{"compound": "Zr3AlC2N2", "space_group": "P3m1", "method": "GGA-PBEsol", "formation energy from the elements [eV per atom]": -0.9}
{"compound": "Ta2TiMoSi4", "space_group": "Pmm2", "method": "r²SCAN", "formation energy from the elements [eV per atom]": -0.3}